Simulation summary

PET-MAD-S 1.6 (machine-learned potential) run on tetragonal ScNb2Si2 (No. 127) finished: formation energy = -0.77 eV per atom